First-principles data

- Rb2HfI3Cl3 [Fmm2, no. 42]: r2SCAN+D3(BJ)-ATM (remark: doubtful: it includes the strain energy of another functional's geometry) enthalpy of mixing ΔH_mix from the Fm-3m end members Rb2HfCl6 and Rb2HfI6 17.49 meV/atom